Computed values

1. amorphous In-Zn oxide (In:Zn = 5:1), O atom (bonded to 4 In; 3.25 Å from the defect) at interstitial H (charge +1; as a hydroxyl; nearest metals In at 2.6 Å, In at 2.7 Å, In at 2.8 Å, In at 2.9 Å and In at 3.0 Å): HSE06 on r²SCAN geometries (remark: such values missed their lab check; a learned potential made the glass) C_Q(¹⁷O) -3.34 MHz
2. amorphous InGaO_x (In/Ga = 1/2), O atom (bonded to 1 In and 2 Ga at 1.90 to 2.07 Å), quenched structure 8, no defects: r²SCAN with semicore states (remark: such values missed their lab check; a learned potential made the glass) C_Q(¹⁷O) 4.23 MHz
3. amorphous Ga-Zn oxide (Ga:Zn = 1:1), O atom (neighbours Ga at 1.85 Å (which has 4 O), Zn at 1.93 Å (4 O), Zn at 2.09 Å (3 O), Zn at 2.13 Å (3 O); 3.22 Å from the defect) at an O vacancy (charge 0; the missing O was bonded to 1 Ga and 3 Zn; nearest metals Zn at 1.5 Å, Zn at 1.6 Å, Zn at 1.9 Å, Ga at 1.9 Å and Zn at 3.7 Å): HSE06 on r²SCAN geometries (remark: such values missed their lab check; a learned potential made the glass) C_Q(¹⁷O) 2.05 MHz, quadrupolar asymmetry parameter ηQ 0.80
4. amorphous InGaZnO4 (cooled at 3 K/ps), O atom (bonded to 2 In and 1 Zn; 3.79 Å from the defect) at an O vacancy (charge +2; the missing O was bonded to 1 Ga and 2 Zn; nearest metals Zn at 2.1 Å, Ga at 2.1 Å, Zn at 2.9 Å, In at 2.9 Å and Ga at 3.1 Å): HSE06 on r²SCAN geometries (remark: such values missed their lab check; a learned potential made the glass; includes a lasting rearrangement of the glass) C_Q(¹⁷O) 4.74 MHz
5. a-In–Ga–Zn–O with cation ratio In:Ga:Zn = 1:1:2, O atom (neighbours Zn at 1.91 Å (which has 3 O), Ga at 1.92 Å (4 O), In at 2.22 Å (6 O), Zn at 2.30 Å (3 O); 2.72 Å from the defect) at an O vacancy holding one H (charge -1; as H on metal; the missing O was bonded to 1 In and 3 Zn; nearest metals Zn at 1.7 Å, In at 1.8 Å, Zn at 2.2 Å, Zn at 2.5 Å and Zn at 3.5 Å): LAK on r²SCAN geometries (remark: such values missed their lab check; a learned potential made the glass; it may ionize in a larger cell; metals trap two of the electrons, and in HSE06 such forms are almost never as stable as charge +1) C_Q(¹⁷O) 3.23 MHz, quadrupolar asymmetry parameter ηQ 0.39
6. amorphous InGaO_x (In/Ga = 1/1), O atom (bonded to 2 In and 1 Ga; 3.93 Å from the defect) at an O vacancy holding two H (charge +2; as one H on metal and a hydroxyl; the missing O was bonded to 3 Ga; nearest metals Ga at 1.9 Å, Ga at 2.0 Å, Ga at 2.4 Å, In at 3.3 Å and Ga at 3.3 Å): HSE06 on r²SCAN geometries (remark: such values missed their lab check; a learned potential made the glass) C_Q(¹⁷O) 6.13 MHz
7. amorphous In-Ga oxide (In:Ga = 3:1), O atom (of a hydroxyl; neighbours In at 2.08 Å (which has 5 O), In at 2.24 Å (6 O); H at 0.990 Å; 0.99 Å from the defect) at interstitial H (charge -1; as a hydroxyl; nearest metals In at 2.6 Å, In at 2.6 Å, In at 3.0 Å, In at 3.0 Å and Ga at 3.2 Å): LAK on r²SCAN geometries (remark: such values missed their lab check; a learned potential made the glass; it may ionize in a larger cell; metals trap two of the electrons, and in HSE06 such forms are almost never as stable as charge +1; includes a lasting rearrangement of the glass) C_Q(¹⁷O) 6.16 MHz, quadrupolar asymmetry parameter ηQ 0.59
8. amorphous InGaO_x (In/Ga = 1/5), O atom (bonded to 1 In and 3 Ga at 1.86 to 2.40 Å), quenched structure 7, no defects: r²SCAN with semicore states (remark: such values missed their lab check; a learned potential made the glass; the sign means little, as η is near 1) C_Q(¹⁷O) 2.55 MHz
9. a-In–Ga–Zn–O with cation ratio In:Ga:Zn = 1:4:1, O atom (bonded to 3 In and 1 Ga; 3.11 Å from the defect) at interstitial H (charge -1; as H on metal; nearest metals In at 1.7 Å, Ga at 2.6 Å, In at 2.7 Å, Ga at 2.8 Å and Zn at 2.8 Å): LAK on r²SCAN geometries (remark: such values missed their lab check; a learned potential made the glass; usually not the lowest form at this charge) C_Q(¹⁷O) -2.71 MHz
10. amorphous GaZnO_x (Ga/Zn = 5/1), O atom (bonded to 3 Ga at 1.85 to 1.96 Å), quenched structure 6, no defects: LAK on r²SCAN geometries (remark: such values missed their lab check; a learned potential made the glass) C_Q(¹⁷O) 3.32 MHz
11. a-In–Ga–Zn–O with cation ratio In:Ga:Zn = 2:1:2, O atom (bonded to 1 In, 1 Ga and 1 Zn; 3.77 Å from the defect) at interstitial H (charge -1; as a hydroxyl; nearest metals Ga at 2.3 Å, Zn at 2.4 Å, In at 2.9 Å, Zn at 3.1 Å and In at 3.3 Å): HSE06 on r²SCAN geometries (remark: such values missed their lab check; a learned potential made the glass; the structure isn't a minimum in HSE06; metals trap two of the electrons, and in HSE06 such forms are almost never as stable as charge +1; includes a lasting rearrangement of the glass) C_Q(¹⁷O) 5.49 MHz
12. amorphous In-Ga-Zn oxide (In:Ga:Zn = 5:1:6), O atom (bonded to 1 In, 1 Ga and 1 Zn; 1.85 Å from the defect) at interstitial H (charge +1; as a hydroxyl; nearest metals Ga at 2.6 Å, In at 2.7 Å, In at 2.8 Å, In at 2.9 Å and Zn at 3.3 Å): HSE06 on r²SCAN geometries (remark: such values missed their lab check; a learned potential made the glass) C_Q(¹⁷O) 3.46 MHz
13. amorphous GaZnO_x (Ga/Zn = 1/5), O atom (bonded to 2 Ga and 1 Zn; 2.78 Å from the defect) at an O vacancy holding one H (charge +1; as H on metal; the missing O was bonded to 1 Ga and 3 Zn; nearest metals Ga at 1.8 Å, Zn at 2.1 Å, Zn at 2.6 Å, Zn at 2.8 Å and Ga at 3.2 Å): DFT (r2SCAN) (remark: such values missed their lab check; a learned potential made the glass) C_Q(¹⁷O) 5.58 MHz, quadrupolar asymmetry parameter ηQ 0.63
14. a-In–Ga–Zn–O with cation ratio In:Ga:Zn = 3:1:2, O atom (bonded to 1 In, 1 Ga and 1 Zn; 3.26 Å from the defect) at interstitial H (charge -1; as a hydroxyl; nearest metals Zn at 2.4 Å, Zn at 2.5 Å, Ga at 2.9 Å, Ga at 3.2 Å and In at 3.3 Å): DFT (r2SCAN) (remark: such values missed their lab check; a learned potential made the glass; it may ionize in a larger cell; metals trap two of the electrons, and in HSE06 such forms are almost never as stable as charge +1; includes a lasting rearrangement of the glass) C_Q(¹⁷O) 4.95 MHz, quadrupolar asymmetry parameter ηQ 0.35
15. a-In–Ga–Zn–O with cation ratio In:Ga:Zn = 10:1:1, O atom (bonded to 3 In; 3.02 Å from the defect) at interstitial H (charge +1; as a hydroxyl; nearest metals Zn at 2.5 Å, In at 2.8 Å, In at 2.9 Å, In at 2.9 Å and In at 3.0 Å): DFT (r2SCAN) (remark: such values missed their lab check; a learned potential made the glass) C_Q(¹⁷O) 3.48 MHz, quadrupolar asymmetry parameter ηQ 0.38
16. a-In–Ga–Zn–O with cation ratio In:Ga:Zn = 3:1:1, O atom (bonded to 2 In and 1 Zn; 2.79 Å from the defect) at an O vacancy holding two H (charge 0; as two H on metals; the missing O was bonded to 3 In and 1 Zn; nearest metals In at 2.1 Å, In at 2.1 Å, Zn at 2.3 Å, In at 2.5 Å and Zn at 2.9 Å): LAK on r²SCAN geometries (remark: such values missed their lab check; a learned potential made the glass) C_Q(¹⁷O) 4.28 MHz
17. amorphous InZnO_x (In/Zn = 1/1), O atom (bonded to 3 In and 1 Zn; 3.99 Å from the defect) at interstitial H (charge -1; as H on metal; nearest metals In at 1.9 Å, In at 2.0 Å, In at 2.6 Å, In at 3.2 Å and In at 3.5 Å): HSE06 on r²SCAN geometries (remark: such values missed their lab check; a learned potential made the glass; usually not the lowest form at this charge) C_Q(¹⁷O) -2.47 MHz
18. amorphous GaZnO_x (Ga/Zn = 2/1), O atom (bonded to 2 Ga and 1 Zn; to 2 Ga without the defect; 3.54 Å from the defect) at interstitial H (charge -1; as H on metal; nearest metals Ga at 1.6 Å, Zn at 2.1 Å, Ga at 2.3 Å, Ga at 2.9 Å and Ga at 3.1 Å): LAK on r²SCAN geometries (remark: such values missed their lab check; a learned potential made the glass; usually not the lowest form at this charge; includes a lasting rearrangement of the glass) C_Q(¹⁷O) 3.42 MHz
19. amorphous In-Zn oxide (In:Zn = 2:1), O atom (bonded to 1 In and 2 Zn; to 2 In and 2 Zn without the defect; 3.39 Å from the defect) at an O vacancy holding two H (charge +2; as one H on metal and a hydroxyl; the missing O was bonded to 1 In and 2 Zn; nearest metals Zn at 1.7 Å, In at 2.1 Å, Zn at 2.5 Å, In at 3.4 Å and In at 3.5 Å): LAK on r²SCAN geometries (remark: such values missed their lab check; a learned potential made the glass) C_Q(¹⁷O) 4.35 MHz
20. a-In–Ga–Zn–O with cation ratio In:Ga:Zn = 5:1:3, O atom (bonded to 2 In and 2 Zn; 3.37 Å from the defect) at an O vacancy holding one H (charge -1; as H on metal; the missing O was bonded to 1 In, 1 Ga and 1 Zn; nearest metals Zn at 1.5 Å, In at 2.1 Å, Ga at 2.5 Å, Zn at 3.3 Å and Zn at 3.4 Å): HSE06 on r²SCAN geometries (remark: such values missed their lab check; a learned potential made the glass; it may ionize in a larger cell; metals trap two of the electrons, and in HSE06 such forms are almost never as stable as charge +1; the sign means little, as η is near 1) C_Q(¹⁷O) -1.93 MHz
21. a-In–Ga–Zn–O with cation ratio In:Ga:Zn = 1:2:1, O atom (bonded to 2 Ga and 1 Zn; 2.71 Å from the defect) at interstitial H (charge -1; as H on metal; nearest metals Ga at 1.6 Å, Zn at 2.6 Å, Ga at 2.8 Å, Zn at 2.9 Å and In at 3.0 Å): LAK on r²SCAN geometries (remark: such values missed their lab check; a learned potential made the glass; usually not the lowest form at this charge; includes a lasting rearrangement of the glass) C_Q(¹⁷O) 4.40 MHz
22. amorphous In-Ga-Zn oxide (In:Ga:Zn = 2:1:1), O atom (bonded to 1 In, 1 Ga and 1 Zn; 2.97 Å from the defect) at an O vacancy with one H 2.6 Å away (charge -1; as H on metal; the missing O was bonded to 2 In and 2 Zn; the metals nearest to the vacant site are Zn at 1.6 Å, In at 1.9 Å, In at 2.1 Å, Zn at 2.5 Å and Zn at 3.5 Å): DFT (r2SCAN) (remark: such values missed their lab check; a learned potential made the glass; metals trap two of the electrons, and in HSE06 such forms are almost never as stable as charge +1) C_Q(¹⁷O) 5.40 MHz, quadrupolar asymmetry parameter ηQ 0.34
23. amorphous In-Ga oxide (In:Ga = 2:1), O atom (bonded to 2 In and 2 Ga; 2.66 Å from the defect) at an O vacancy holding one H (charge +1; as H on metal; the missing O was bonded to 2 In and 1 Ga; nearest metals Ga at 1.9 Å, In at 2.3 Å, In at 2.6 Å, In at 3.2 Å and In at 3.4 Å): LAK on r²SCAN geometries (remark: such values missed their lab check; a learned potential made the glass; the sign means little, as η is near 1) C_Q(¹⁷O) 2.24 MHz
24. a-In–Ga–Zn–O with cation ratio In:Ga:Zn = 2:3:1, O atom (neighbours Ga at 1.95 Å (which has 4 O), In at 2.09 Å (4 O), In at 2.26 Å (5 O), In at 2.43 Å (6 O); 2.96 Å from the defect) at an O vacancy holding one H (charge +1; as H on metal; the missing O was bonded to 2 In and 2 Ga; nearest metals Ga at 1.9 Å, In at 2.3 Å, Ga at 2.5 Å, In at 2.8 Å and Ga at 3.6 Å): DFT (r2SCAN) (remark: such values missed their lab check; a learned potential made the glass) C_Q(¹⁷O) 3.29 MHz, quadrupolar asymmetry parameter ηQ 0.65
25. a-In–Ga–Zn–O with cation ratio In:Ga:Zn = 2:1:3, O atom (bonded to 2 In and 2 Zn; 3.79 Å from the defect) at an O vacancy (charge 0; the missing O was bonded to 2 In and 2 Zn; nearest metals Zn at 1.4 Å, In at 1.8 Å, Zn at 1.9 Å, In at 2.5 Å and In at 3.5 Å): HSE06 on r²SCAN geometries (remark: such values missed their lab check; a learned potential made the glass) C_Q(¹⁷O) 2.45 MHz
26. glassy In2O3, O atom (bonded to 4 In; 3.44 Å from the defect) at an O vacancy holding two H (charge +2; as one H on metal and a hydroxyl; the missing O was bonded to 4 In; nearest metals In at 2.1 Å, In at 2.1 Å, In at 2.4 Å, In at 2.6 Å and In at 3.5 Å): HSE06 on r²SCAN geometries (remark: such values missed their lab check; a learned potential made the glass) C_Q(¹⁷O) 1.31 MHz
27. amorphous Ga2O3, O atom (bonded to 4 Ga at 1.86 to 2.34 Å), defect-free, quenched sample 5: LAK on r²SCAN geometries (remark: such values missed their lab check; a learned potential made the glass) C_Q(¹⁷O) -2.44 MHz
28. amorphous InZnO_x (In/Zn = 1/5), O atom (bonded to 1 In and 4 Zn at 2.04 to 2.44 Å), quenched structure 3, no defects: r²SCAN with semicore states (remark: such values missed their lab check; a learned potential made the glass) C_Q(¹⁷O) -3.95 MHz
29. amorphous In-Ga-Zn oxide (In:Ga:Zn = 3:2:1), O atom (bonded to 1 Ga and 2 Zn; 3.80 Å from the defect) at an O vacancy holding two H (charge +2; as one H on metal and a hydroxyl; the missing O was bonded to 2 In and 1 Ga; nearest metals In at 2.0 Å, In at 2.1 Å, Ga at 2.8 Å, Ga at 3.0 Å and Ga at 3.4 Å): HSE06 on r²SCAN geometries (remark: such values missed their lab check; a learned potential made the glass) C_Q(¹⁷O) 5.67 MHz
30. amorphous In-Ga-Zn oxide (In:Ga:Zn = 1:3:6), O atom (bonded to 1 Ga and 2 Zn; 2.72 Å from the defect) at interstitial H (charge -1; as H on metal; nearest metals Zn at 1.6 Å, Zn at 1.8 Å, Ga at 2.5 Å, Zn at 3.1 Å and Zn at 3.3 Å): HSE06 on r²SCAN geometries (remark: such values missed their lab check; a learned potential made the glass; usually not the lowest form at this charge) C_Q(¹⁷O) 5.47 MHz
31. amorphous InZnO_x (In/Zn = 1/3), O atom (bonded to 1 In and 3 Zn; 2.69 Å from the defect) at an O vacancy holding one H (charge -1; as H on metal; the missing O was bonded to 2 In and 2 Zn; nearest metals Zn at 2.1 Å, In at 2.2 Å, In at 2.3 Å, Zn at 2.8 Å and Zn at 3.0 Å): HSE06 on r²SCAN geometries (remark: such values missed their lab check; a learned potential made the glass; it may ionize in a larger cell; metals trap two of the electrons, and in HSE06 such forms are almost never as stable as charge +1) C_Q(¹⁷O) -1.49 MHz